Compound & Theory & Remark & Energy at the step's foot relative to the terrace [eV] \\
\hline
single magnesium adatom at a close-packed step of Al(100) & r2SCAN+rVV10 & - & -0.291 \\
one Pt adatom at the triangular-microfaceted B step of the Ag(111) surface & GGA-PBEsol & the adatom is metastable, as it's lower once it enters or rearranges the surface & -1.008 \\
isolated W adatom on Os(0001) at an A step (square microfacet) & GGA-PBEsol & - & -1.649 \\